According to r2SCAN+rVV10, Pm-3m K3OI(100) on I-4 Cu2ZnSnS4(001), fit 2 has a work of separation of 1.56 J/m², a shortest distance across of 1.94 Å and an interface dipole of -2.51 eV.
At the r2SCAN+rVV10 level, the PdGa (100)/AgTaF6 (001) interface (remark: this method failed a lab check: work of separation) shows a work of separation of 0.901 J/m².
According to r2SCAN+rVV10, the TiAl3 (001)/CuAl (001) interface has a work of separation of 3.04 J/m², a shortest distance across of 2.35 Å and a contact potential of -0.112 eV.
According to r2SCAN+rVV10, the Y2O3 (110)/cubic CdSe (110) interface has a work of separation of 0.648 J/m², a shortest distance across of 2.20 Å and an interface dipole of -1.47 eV.
According to r2SCAN+rVV10, the Pt (110)/Co2FeAl (110) interface has a work of separation of 4.87 J/m², a shortest distance across of 2.46 Å and a contact potential of 0.566 eV.
According to r2SCAN+rVV10, the BaNbO3 (110)/cubic CdS (110) interface (remark: this method failed a lab check: work of separation) has a work of separation of 1.28 J/m².
At the r2SCAN+rVV10 level, P-6m2 NbN(10-10) on P63/mmc Er(10-10), fit 4 shows a work of separation of 3.00 J/m², a shortest distance across of 2.17 Å and a contact potential of 2.10 eV.
At the r2SCAN+rVV10 level, Rh (111) on a β-gallia-structured Ga2O3 (100) substrate (remark: this method failed a lab check: a work of adhesion's change between two substrates) shows a work of separation of 0.990 J/m², a work of adhesion (at most twice the metal's surface energy) of 0.988 J/m² and a contact angle of 129 degrees.
According to r2SCAN+rVV10, the HoTe (100)/ZnIn2Te4 (100) interface, coincidence cell 3 (remark: this method failed a lab check: work of separation) has a work of separation of 0.463 J/m².
At the r2SCAN+rVV10 level, the MgCN2 (01-12)/SnO2 (110) interface shows a work of separation of 0.828 J/m², a shortest distance across of 2.01 Å and an interface dipole of -0.766 eV.
According to r2SCAN+rVV10, the Mg (10-10)/PtGe2 (101) interface, coincidence cell 2 has a work of separation of 2.17 J/m², a shortest distance across of 2.55 Å and a contact potential of -1.03 eV.
At the r2SCAN+rVV10 level, the AlInP2 (112) [zincblende (110)]/SrZn2As2 (10-11) interface shows a work of separation of 0.671 J/m², a shortest distance across of 2.36 Å and an interface dipole of 1.11 eV.
According to r2SCAN+rVV10, R-3m AgScO2(0001) on I-42d CuGaSe2(101) has a work of separation of 1.44 J/m², a shortest distance across of 1.81 Å and an interface dipole of -1.42 eV.
At the r2SCAN+rVV10 level, the BaGeF6 (11-20)/SrF2 (111) interface shows a work of separation of 0.425 J/m², a shortest distance across of 2.52 Å and an interface dipole of 0.333 eV.
According to r2SCAN+rVV10, Fm-3m Pt(110) on Amm2 KNbO3(010) (remark: this method failed a lab check: work of separation) has a work of separation of 1.28 J/m².
At the r2SCAN+rVV10 level, Os(0001) on ZrO2(101) (tetragonal zirconia structure) (remark: this method failed a lab check: a work of adhesion's change between two substrates) shows a work of separation of 1.54 J/m², a work of adhesion (at most twice the metal's surface energy) of 1.54 J/m² and a contact angle of 125 degrees.
At the r2SCAN+rVV10 level, the AlB2-type YSi2 (10-10)/CaCl2 (010) interface, coincidence cell 2 (remark: this method failed a lab check: work of separation) shows a work of separation of 0.414 J/m².
At the r2SCAN+rVV10 level, the VB (010)/ZrSi2 (021) interface shows a work of separation of 4.35 J/m², a shortest distance across of 2.12 Å and a contact potential of -1.04 eV.
According to r2SCAN+rVV10, I41/amd ZrSiO4(110) on P42/mnm SnO2(101) has a work of separation of 1.71 J/m², a shortest distance across of 1.76 Å and an interface dipole of 0.547 eV.
At the r2SCAN+rVV10 level, Pmmn Cu3Ge(001) on P-6m2 WN(10-10), fit 2 shows a work of separation of 1.11 J/m², a shortest distance across of 1.99 Å and a contact potential of -0.401 eV.
At the r2SCAN+rVV10 level, Cmc21 Ca3Ti2O7(110) on R-3c IrF3(01-12) shows a work of separation of 1.91 J/m², a shortest distance across of 2.00 Å and an interface dipole of -2.56 eV.
At the r2SCAN+rVV10 level, Cmcm YGe(001) on Pnma NiSi(011) shows a work of separation of 2.34 J/m², a shortest distance across of 2.32 Å and a contact potential of -1.57 eV.
At the r2SCAN+rVV10 level, the SrAg5 (0001)/SrZnO2 (001) interface (remark: this method failed a lab check: work of separation) shows a work of separation of 1.43 J/m².
According to r2SCAN+rVV10, the Pd7Se2 (100)/Ta2N (0001) interface has a work of separation of 4.57 J/m², a shortest distance across of 2.63 Å and a contact potential of 0.114 eV.